bare monoclinic-phase HfO₂ (001) substrate, surface Hf atom (bonded to 4 O, and to N of the adsorbate; 0.8 Å below the adsorbate-free surface's top heavy atom) beside intact adsorbed HfCp(NMe2)3, areal coverage of 0.95 per square nanometer
functional: r2SCAN+rVV10
remark: the surface is metastable, as it has a lower form; partly dissociated, with a bond stretched by over 18%; a bond of the surface opens
smallest bonded Hf–O distance: 1.92 Å
longest Hf–O bond: 2.25 Å
bond length between surface Hf and adsorbate N: 2.18 Å